Computed values

Within GW (G0W0 from PBE), Pb2HfTiO6 [Fm-3m, #225] (+2.25% (001) biaxial strain, out-of-plane dimension fixed) is found to have a calculated band gap of 2.51 eV. Within PBEsol, TiLi3 [Pm-3m, #221] is found to have a volume of 17.6 Å³/atom.